Computed values

Y2Se5 (space group Cmcm) was studied in r2SCAN+rVV10, where its fraction of daylight transmitted by a 10-nm-thick film equals 60 %.
A Cl dopant on an O site in BiBa2O4 (space group No. 1) (1a site at x = 0.63, y = 0.63, z = 0.18, growth conditions giving the lowest defect formation energy) was studied in r2SCAN with HSE06 band edges, where its formation energy (E_F = E_g/2) equals 1.52 eV.
Within r2SCAN, Ni2IrPt (space group P4/mmm) is found to have an EFG V_zz (Ir) of 7.64 ×10²¹ V/m² and an iridium electric field gradient (EFG) asymmetry parameter of 0.00.
Within r2SCAN with HSE06 band edges, a Cl dopant on an O site in CaGeO3 (calcium metagermanate) (space group No. 2) (2i, frac. coords. 0.09 0.1 0.1, growth conditions minimizing the defect's E_form) is found to have a formation energy (E_F = E_g/2) of 1.17 eV.
ZrMn2BC (space group Cmcm) was studied in r2SCAN + SOC, where its magnetocrystalline anisotropy energy per unit volume equals 0.68 MJ/m³ and its magnetocrystalline anisotropy energy equals 0.12 meV per magnetic atom.
A Cu dopant on a Si site in zinc-blende Ge0.5Si0.5 was studied in DD-RSH-CAM, where its (0/-) thermodynamic transition level above the valence band edge equals 0.41 eV, its (0/-) thermodynamic transition level below the conduction band edge equals 0.59 eV, its (-/2-) thermodynamic transition level above the valence band edge equals 0.82 eV and its (-/2-) thermodynamic transition level below the conduction band edge equals 0.19 eV.
Within r2SCAN with HSE06 band edges, a Mn dopant on a Ga site in ZnInGaO4 (IGZO) (space group No. 160) (at the allowed chemical potentials that minimize its formation energy) (remark: further charges may be stable) is found to have an energy of formation for net charge +4 with the electron chemical potential at the VBM of -0.75 eV, an energy of formation for net charge +1 with the electron chemical potential at the VBM of -1.09 eV and an energy of formation for net charge 0 with the electron chemical potential at the VBM of -0.02 eV.
Within r2SCAN, Sn8AuLa4 (space group No. 25) is found to have an EFG V_zz (Au) of 2.30 ×10²¹ V/m², a gold electric field gradient (EFG) asymmetry parameter of 0.03, a magnitude of the Au quadrupole coupling constant of 30.4 MHz and a highest Au NQR frequency of 15.2 MHz.
Within r2SCAN + SOC, Mn3CoN4 (space group No. 121) is found to have a magnetocrystalline anisotropy energy per unit volume of -0.19 MJ/m³ and a magnetocrystalline anisotropy energy of -0.026 meV per magnetic atom.
Within HSE06, InSmPbBr6 (space group No. 163) (remark: 4f levels left out) is found to have a calculated band-gap energy (incl. SOC) of 3.09 eV and a calculated smallest direct gap including spin–orbit coupling (SOC) of 3.09 eV.
LaY2Ir (space group Pnma) was studied in r2SCAN, where its EFG V_zz (La) equals -8.43 ×10²¹ V/m², its lanthanum electric field gradient (EFG) asymmetry parameter equals 0.01, its magnitude of the La quadrupole coupling constant equals 42.0 MHz, its highest La NQR frequency equals 9.00 MHz, its EFG V_zz (Y) equals -6.00 ×10²¹ V/m² and its yttrium electric field gradient (EFG) asymmetry parameter equals 0.99.
The interchange of one Ru atom and one Sr atom in RuSrO4 (space group No. 88) (charge: 0) was studied in r2SCAN (remark: ends as another defect, in which an exchanged atom lies far from the site that it was given), where its formation energy of a close antisite pair equals 3.16 eV.
Within r2SCAN, 197Au Mössbauer spectroscopy of SnAu2La (space group No. 194) is found to have a Mössbauer quadrupole splitting of gold of -0.08 mm/s, an EFG V_zz (Au) of -0.76 ×10²¹ V/m² and a gold electric field gradient (EFG) asymmetry parameter of 0.00.
Within r2SCAN with HSE06 band edges, a Nb dopant on a Ti site in MgTi2O10P2 (space group No. 14) (remark: further charges may be stable) is found to have a (+/0) thermodynamic transition level above the valence band edge of 4.18 eV and a (+/0) thermodynamic transition level below the conduction band edge of 0.89 eV.
Within r2SCAN, Ti3Te4 (space group No. 12) is found to have a saturation magnetic polarisation J_s of 0.26 T and a spin polarization at the Fermi level of 93 %.
Within r2SCAN, amorphous Al2Ca2O5 on Si (remark: a learned potential made the glass; this method failed its lab check) is found to have an insulator density of 2.852 g cm⁻³ and an electronic dielectric constant of the gate insulator of 2.837.